{"compound": "vacancy-ordered double perovskite Rb2SeBr6", "space_group": "Fm-3m", "system": "-2.4% uniaxial deformation along [111]", "method": "GGA-PBEsol", "calculated VBM–CBM gap [eV]": 1.52}
{"compound": "orthorhombic Al3Zn3Ta2", "space_group": "Pmmm", "method": "GGA-PBEsol", "calculated VBM–CBM gap [eV]": 0.00}
{"compound": "rhombohedral Ga2Co4FeMn", "space_group": "R3m", "system": "under biaxial strain of +3.6% in the (11-20) plane, other dimensions fixed", "method": "GGA-PBEsol", "calculated VBM–CBM gap [eV]": 0.00}
{"compound": "CrB-type manganese monoboride", "system": "ε_biax = +0.8% in the (010) plane", "method": "PBEsol+DMFT", "calculated VBM–CBM gap [eV]": 0.00, "expt.": "unstrained MnB (Pnma): band gap 0 eV (a metal, no gap)"}
{"compound": "Zr4NiGaN2", "space_group": "P-6m2", "system": "+0.75% biaxial strain in the (0001) plane", "method": "PBEsol+DMFT", "calculated VBM–CBM gap [eV]": 0.00}
{"compound": "trigonal Ga7InTe2Se6", "space_group": "P3m1", "system": "pressurized to 2 GPa", "method": "BLYP+D3(BJ)", "remark": "doubtful: the gap is so narrow that the bands may be crossed or inverted", "calculated VBM–CBM gap [eV]": 0.06}
{"compound": "InSbS2", "space_group": "R3m", "system": "+1.5% biaxial strain in the (0001) plane", "method": "HSE", "calculated VBM–CBM gap [eV]": 0.84}
{"compound": "cubic CdBaNaSb", "space_group": "F-43m", "method": "mBJ", "calculated VBM–CBM gap [eV]": 0.71}
{"compound": "SmB5C", "space_group": "P4mm", "method": "HSE12s", "calculated VBM–CBM gap [eV]": 0.00}
{"compound": "InPS3", "space_group": "Immm", "method": "HSE", "calculated VBM–CBM gap [eV]": 2.46}
{"compound": "tetragonal CoMnGe", "space_group": "I4mm", "method": "HSE", "remark": "doubtful: it relaxed to a cell whose proportions differ from the given one's by over 8%", "calculated VBM–CBM gap [eV]": 0.00}
{"compound": "monoclinic silicon(II) sulfide (SiS)", "space_group": "C2/m", "method": "LDA", "calculated VBM–CBM gap [eV]": 0.00}
{"compound": "trigonal Pt3Ti2S4Se6", "space_group": "P3m1", "system": "pressurized to 4 GPa", "method": "HSE06+D3(BJ)", "calculated VBM–CBM gap [eV]": 0.00}
{"compound": "2H delafossite copper(I) aluminate", "system": "ε_biax = +0.5% in the (10-10) plane", "method": "SCAN+rVV10", "calculated VBM–CBM gap [eV]": 2.16}
{"compound": "monoclinic SbAlCl6", "space_group": "C2/m", "system": "ε_biax = +0.5% in the (010) plane", "method": "r2SCAN50", "calculated VBM–CBM gap [eV]": 7.11}
{"compound": "monoclinic ReMoTiSe6", "space_group": "Cm", "system": "ε_biax = -1.2% in the (010) plane", "method": "rev-vdW-DF2", "calculated VBM–CBM gap [eV]": 0.00}